Simulation summary

According to r2SCAN on HSE06 geometries, Mg on Al's site next to Mg on Al's site in wurtzite AlN (P63mc) (charge +1, spin 3/2, about C1 symmetry, nucleus: N with 2 Al at 1.87 to 1.88 Å and 2 Mg at 2.05 to 2.09 Å, with the most spin) (remark: in a test radical the isotropic part was over 25% off the all-electron value) has a ¹⁴N Fermi contact hyperfine constant of 10.3 MHz and a dipolar hyperfine coupling T of ¹⁴N (A∥ = A_iso + 2T) of 9.20 MHz. According to r2SCAN with semicore states, the 12 Zn atoms in a-InGaZnO (In:Ga:Zn = 1:4:1) (defect-free, melt-quenched sample 7) (remark: such values missed their lab check; a learned potential made the glass) has a mean absolute ⁶⁷Zn NQCC (C_Q) over all Zn nuclei of 24.4 MHz, a mean absolute ⁶⁷Zn C_Q of the 7 ZnO4 sites of 29.0 MHz and a mean absolute ⁶⁷Zn C_Q of the 5 ZnO5 sites of 18.0 MHz. According to rev-vdW-DF2, an ordered monolayer of the carboxylic acid C7HF5O2 (R-COOH → RCOO* + H*, R = pentafluorophenyl, H* on a surface anion) on bare (111) surface of Cu2O (grafting density 2.15 molecules/nm², 2 per simulation cell) (remark: this kind of calculation missed its lab check; a non-stoichiometric surface may be more stable; protons moved, so the layer isn't quite the equation's product; includes a rearrangement of the surface) has a d_SAM (top uncoated-surface atom to top adsorbate atom, excl. H) of 7.1 angstrom. According to rev-vdW-DF2, the SiI2OCH(CH3)2 adsorbate on a Si/Ti-terminated (131) slab of C54-type TiSi2 (bulk axes a < b < c) (remark: some starts fell apart, so it may be short-lived) has a largest Si-I bond length inside the adsorbate of 2.88 angstrom. At the harmonic transition-state theory on optB88-vdW//rev-vdW-DF2 level, the reaction AlH2(acac)* → AlH2* + acac* on Al/Cu-terminated η2-CuAl(001) (axes b < c < a) (acac: acetylacetonate) (remark: the same calculation in rev-vdW-DF2 missed its lab check on barriers; no saddle was found on the path) shows a log10 of the forward rate coefficient in s⁻¹ at 200 °C of 0.6, a log10 of the forward rate coefficient in s⁻¹ at 300 °C of 3.5, a log10 of the forward rate coefficient in s⁻¹ at 400 °C of 5.4, a log10 of the reverse rate constant in s⁻¹ at 300 °C, per site at unit coverages of 9.9 and a log10 γ at 300 °C, γ = reaction probability per gas-surface collision of 0.0. At the r2SCAN meta-GGA level, scandium trialuminide (Pm-3m) (L12-ordered, fully relaxed [210] tensile test) shows a strain energy at 15% tensile strain of 127.8 meV atom⁻¹, a strain energy at 17.5% tensile strain of 158.2 meV atom⁻¹, a strain energy at 18.8% tensile strain of 173.3 meV atom⁻¹ and a strain energy at 20% tensile strain of 187.8 meV atom⁻¹. According to HSE06 on r2SCAN geometries, an O atom (bonded to 2 In and 3 Zn; 2.53 Å from the defect) at interstitial H (charge -1; as H on metal; nearest metals Zn at 1.6 Å, In at 1.9 Å, Zn at 2.1 Å, Zn at 2.6 Å and Zn at 3.2 Å) in amorphous In-Zn oxide (In:Zn = 1:2) (remark: such values missed their lab check; a learned potential made the glass; usually not the lowest form at this charge) has a nuclear quadrupole coupling constant C_Q of ¹⁷O of 1.28 MHz. At the RPBE level, missing O atom near the interface of a SiO2 film on Si(001) (1.3 Å into the amorphous SiO2 from interface 1, total charge 0, reaction: Si-Si + HF → Si-F + H-Si) (remark: one path at one site in one model; not checked against measurements) shows a forward energy barrier of 1.42 eV, an activation energy for the reverse reaction, Ea,r of 2.79 eV and an energy of the final state relative to the initial state of -1.37 eV. At the r2SCAN-D4/SMD//B3LYP-D4 level, the aqueous cleavage of the Hf-O bond of Hf(OSiH3)2(OH)-OSiH3 (a cluster model of a silicate of Hf) by acid hydrolysis with H3O⁺ (3 further explicit waters, etchant at 1 mol/L, hydrolysis) (remark: this method missed its lab check; the change with temperature is unreliable; the metal has fewer neighbors than in many solids, so may react far more easily than its film; the metal may hold too few waters; ωB97M-V's barriers on metals are below measured ones; forms with a further bridge, which can be much lower, were left out) shows a common logarithm of the transition-state theory (TST) rate per bond per second in 1 molar etchant at 80 °C of 3.8 and a common logarithm of the transition-state theory (TST) rate per bond per second in 1 molar etchant at 160 °C of 5.4. According to PBEsol on HSE06 geometries, the Ti_Ga–Li_Ga center in β-gallium(III) oxide (C2/m) (charge +2, spin 3/2, on the Ga site with 4 O at a mean 1.84 Å and the Ga site with 6 O at a mean 2.00 Å, about Cs symmetry, nucleus: Ga with 4 O at 1.82 to 1.89 Å, 3.54 Å from the atom with the most spin, mean of 2 alike) (remark: the ground state is unsure) has a ⁶⁹Ga quadrupole coupling constant of 18.6 MHz and a net unpaired spin inside the atomic Voronoi polyhedron of -0.004 electrons. According to LAK on r2SCAN geometries, an In atom (bonded to 5 O; 3.98 Å from the defect) at an O vacancy holding one H (charge -1; as H on metal; the missing O was bonded to 3 In; nearest metals In at 1.7 Å, In at 2.0 Å, In at 2.3 Å, In at 2.9 Å and Zn at 3.4 Å) in amorphous In-Zn oxide (In:Zn = 5:1) (remark: such values missed their lab check, which had only other elements; a learned potential made the glass; the structure isn't a minimum in HSE06; it may ionize in a larger cell; metals trap two of the electrons, and in HSE06 such forms are almost never as stable as charge +1) has a ¹¹⁵In quadrupolar coupling constant C_Q of -133 MHz. According to rev-vdW-DF2, P* on Cu(111) has a total net Bader charge summed over the adsorbate atoms of -0.24 e, a ΔWF on adsorption, 0.9 nm² per adsorbate of 0.18 eV and a highest adsorbate normal-mode frequency (harmonic approximation) of 317 cm^-1. According to rev-vdW-DF2//r2SCAN+rVV10, the etch step F(g) → F (on its neighbour Si), with the surface's Si-Si parted (the first reaction of F• near the C-Si back bond of (*Si)2CF2; once the site has reacted with 1 F2; C in place of the reacting Si atom) on silicon (100)-(2×1) with a single fluorine on each dimer atom (A = 1.18 nm² per surface cell) (remark: not checked against measurements; the path was followed in a higher electronic state) has a product energy with respect to the separated reactants of -3.50 eV. According to r2SCAN meta-GGA, H-decorated O vacancy near the interface of amorphous Al2O3 on amorphous InGa3Zn2O8 (2.0 angstroms inside the Al2O3 (amorphous) from interface 1) (remark: one site in one model; the defect moves or rebonds away from this site; an unsure charge correction; a lower structure may be missing; the passivant doesn't stay bonded at the defect; includes a wider rearrangement of the stack; not checked against measurements) has a passivation energy with respect to molecular H2 for EF at midgap of amorphous InGa3Zn2O8 (exothermic < 0) of -1.55 eV. According to rev-vdW-DF2, solid Hf(C15H39N4Si3)(NHtBu) (C15H39N4Si3 has SMILES C[Si](C)(C)[N-]CCN(CC[N-][Si](C)(C)C)CC[N-][Si](C)(C)C) (molecular crystal, space group Cc, 2 formula units per primitive cell, hypothetical packing copied from the Zr analogue, an ordered model of a disordered crystal) (remark: this method missed its lab check on differences between like compounds) has a zero-point contribution to ΔH_sub of -0.6 kJ mol⁻¹. At the r2SCAN+rVV10 level, the reaction O-H* + AlMe3 → O-AlMe2* + CH4 (first ligand exchange) on β-Si3N4(0001) with OH at 6.0 × 10¹⁴ cm⁻² and NH at 6.0 × 10¹⁴ cm⁻² (lateral cell size 1.50 nm²) (remark: one edge is a state of the slab's back) shows a top of the slab's occupied states referenced to vacuum before the step of -6.62 eV, a vacuum-referenced LUMO level of the slab prior to the reaction of -1.99 eV and a vacuum-aligned highest occupied eigenvalue of the slab in the final state without any gas-phase product of -6.17 eV.